Calculated properties

compound, space group, functional, mean nearest-neighbour (NN) distance of rubidium for a coordination number of 3 [Å]
Bi4RbCs3H4, P1, PBEsol, 3.342